formula	case	method	remark	result
OH-terminated m-HfO2(-111) (terminal OH: 2.3 nm⁻², bridging OH: 2.3 nm⁻²)	C atom (in CH3; bonded to 3 H, and to O of the surface) of reacted CH2 (turned into CH3 (with H from the slab, on O)), surface coverage 0.76 nm⁻²	HSE06 ΔSCF on r2SCAN+rVV10 geometries	not checked against measurements; other products may be lower	C 1s BE shift from C with 4 bonded H neighbors in CH4 vapor 0.15 eV
amorphous Al2O3 surface at a coverage of 7.2 OH per nm²	C atom (bonded to 2 H, N and C) of intact adsorbed HNEtMe, surface coverage 0.90 nm⁻²	HSE06 ΔSCF on r2SCAN+rVV10 geometries	not checked against measurements; one small patch, and a learned potential made the glass; the surface is metastable, as it has a lower form	core-level C 1s binding-energy shift (relative to C bonded to 2 H, N and C in gaseous HNEtMe) -0.04 eV
bare Rh(111)	C atom (bonded to 2 H and 2 C) of intact adsorbed EtCOOH, coverage 1.01 per nm²	r2SCAN ΔSCF on r2SCAN+rVV10 geometries	not checked against measurements; the hole is probably overscreened in this small cell; a charge-transfer final state, so the main line may lie higher	core-level C 1s binding-energy shift (relative to C bonded to 2 H and 2 C in gaseous EtCOOH, after adding the adsorbate-free surface's work function) -0.41 eV; final-state (screening) part of the C 1s shift (relative to C bonded to 2 H and 2 C in gaseous EtCOOH, after adding the adsorbate-free surface's work function) -1.56 eV
Ru(0001), with a quarter layer of O in hcp hollows (2×2)	C atom (bonded to 2 H and 2 C) of intact adsorbed EtCOOH, coverage 0.99 per nm²	PBEsol ΔSCF on r2SCAN+rVV10 geometries	not checked against measurements; the hole is probably overscreened in this small cell	core-level C 1s binding-energy shift (relative to C bonded to 2 H and 2 C in gaseous EtCOOH, after adding the adsorbate-free surface's work function) -0.59 eV
pristine W(110)	C atom (in C5MoO5; bonded to O and Mo, and to 3 W of the surface; one of 2 alike) of reacted Mo(CO)6 (split into C5MoO5 (on W) and CO (on W)), surface coverage 0.88 nm⁻²	RPBE ΔSCF on r2SCAN+rVV10 geometries	not checked against measurements; other products may be lower	C 1s core-level shift (work function of the adsorbate-free surface added) with respect to C bound to O and Mo in gaseous molybdenum hexacarbonyl -3.93 eV
bare Mo(110)	C atom (in C12H11Mo; bonded to H, 2 C and Mo; one of 6 alike) of reacted Mo(C6H6)2 (split into C12H11Mo (on Mo) and H (on Mo)), coverage 0.89 per nm²	PBEsol ΔSCF on r2SCAN+rVV10 geometries	not checked against measurements; other products may be lower	core-level C 1s binding-energy shift (relative to C bonded to H, 2 C and Mo in gaseous Mo(C6H6)2, after adding the adsorbate-free surface's work function) -0.75 eV
adsorbate-free β-Si3N4(0001)	C atom (bonded to 3 H and C; C-C 1.52 Å) of intact adsorbed acetylacetone (enol), surface coverage 0.67 nm⁻²	HSE06 ΔSCF on r2SCAN+rVV10 geometries	not checked against measurements; the surface is metastable, as it has a lower form; at best metastable, as a reacted form is lower	ΔBE(C 1s) vs. C bonded to 3 H and C in Hacac(g) (heavy neighbor at 1.49 Å) -0.48 eV
pristine (001) facet of C54-type TiSi2	C atom (bonded to 3 H and Al) of intact adsorbed AlMe2Cl, surface coverage 0.64 nm⁻²	RPBE ΔSCF on r2SCAN+rVV10 geometries	not checked against measurements; the thin slab distorts; the surface is metastable, as it has a lower form; at best metastable, as a reacted form is lower	chemical shift of the carbon 1s binding energy relative to carbon bound to 3 H and Al in vapour-phase dimethylaluminium chloride, after adding the work function that the surface has before adsorption -2.40 eV